First-principles data

Formula & Method & Remark & Result \\
\hline
ZnGeP2(110) grown on ferroelectric orthorhombic ZrO2(110) & r2SCAN+rVV10 with HSE06 band edges & - & hole barrier from ZnGeP2 into ZrO2 3.33 eV; electron barrier from ZrO2 into ZnGeP2 -0.31 eV \\
Pm-3m ZrIr3(100) on I4/mmm Ca4P2O(001) & r2SCAN+rVV10 with HSE06 band edges & this method failed a lab check: a barrier's change between two metals on one substrate & n-type barrier height 0.25 eV; p-type barrier height 1.78 eV \\